AM05 run on RbAu5 in P6/mmm finished: density of states within about 0.2 eV of the Fermi energy = 0.225 states/eV per atom